formula	functional	remark	formation energy with CH4(g) and H2(g) as reference states [eV]
cyclo[CCCH2CH2CCCH2CH2] adsorbed on Ir(100)	rev-vdW-DF2	this method missed its lab check	5.87